1. S-decorated O vacancy near the interface of amorphous Al₂O₃ on amorphous SiO₂, distance from interface 1 into the amorphous Al₂O₃: 0.6 Å: HISS (remark: one site in one model; a metastable level in HSE06; the same calculation in HSE06 missed its lab check) trap energy ET − EV for the +1/0 transition, with respect to the a-Al₂O₃ valence band 1.81 eV